Simulation summary

Task: estimate the PET-OMAD-S (machine-learned potential) result for cubic ruthenium monoaluminide (No. 198).
Answer: bulk modulus 193 GPa
Experiment gives RuAl (Pm-3m) a bulk modulus of 208 GPa.

Q: What does MACE-MPA-0 (machine-learned potential) give for rock-salt ScS (Fm-3m)?
A: The bulk modulus is 105 GPa.

Task: estimate the PET-OMAD-S (machine-learned potential) result for trigonal zinc silicon nitride (No. 156).
Answer: bulk modulus 182 GPa

Q: What does PET-OMAD-S (machine-learned potential) give for InGaN2 (I-42d)?
A: The bulk modulus is 153 GPa.